gaseous GaH2(OEt) (name: ethoxodihydridogallium) was studied in G0W0@ωB97X-D3(BJ)//ωB97X-D3(BJ) (remark: not checked against measurements), where its binding energy of occupied level 8, counted from the highest, with levels of like energy grouped equals 15.8 eV, its binding energy of occupied level 9, counted from the highest, with levels of like energy grouped equals 16.7 eV, its binding energy of occupied level 10, counted from the highest, with levels of like energy grouped equals 20.2 eV, its binding energy of occupied level 11, counted from the highest, with levels of like energy grouped equals 23.8 eV, its binding energy of occupied level 12, counted from the highest, with levels of like energy grouped equals 26.5 eV and its binding energy of occupied level 13, counted from the highest, with levels of like energy grouped equals 30.3 eV.